Calculated properties

At the DFT-r2SCAN level, Al8MgPt6 (R-3) shows a shear modulus of 77 GPa and a Young's modulus of 199 GPa.

At the DFT-r2SCAN level, C5Ta2Zr4 (C2/m) shows a shear modulus of 158 GPa and a Young's modulus of 382 GPa.

At the DFT-r2SCAN level, GeNiTa (Pnma) shows a shear modulus of 83 GPa and a Young's modulus of 221 GPa.

At the DFT-PBEsol level, AlSc4Tl (P-6m2) shows a shear modulus of 42 GPa and a Young's modulus of 107 GPa.

At the DFT-r2SCAN level, AlPPd5 (P4/mmm) shows a shear modulus of 71 GPa and a Young's modulus of 189 GPa.

According to DFT-r2SCAN, InLu3O (Pm-3m) has a shear modulus of 47 GPa and a Young's modulus of 121 GPa.

According to r2SCAN+rVV10, Ge3Nb2Ti3 (P63/mcm) has a shear modulus of 68 GPa and a Young's modulus of 178 GPa.

At the DFT-r2SCAN level, FeGe3Lu8O20 (P1) shows a shear modulus of 56 GPa and a Young's modulus of 140 GPa.

According to DFT-r2SCAN, Y2Pt4Ga3 (Cmce) has a shear modulus of 42 GPa and a Young's modulus of 114 GPa.

At the r2SCAN+U level, wurtzite CoO (P63mc) shows a shear modulus of 35 GPa and a Young's modulus of 97 GPa. Experimentally, CoO (Fm-3m) has a Young's modulus of 170 GPa. Experimentally, CoO (rock salt, Fm-3m) has a shear modulus of 72 GPa (single crystal, 300 K, Hill average from single-crystal constants, resonance).

According to r2SCAN+rVV10, Eu2P3Zn2 (C2/m) has a shear modulus of 48 GPa and a Young's modulus of 116 GPa.

According to DFT-r2SCAN, Fe2Ge2Mg2N (C2/m) has a shear modulus of 44 GPa and a Young's modulus of 115 GPa.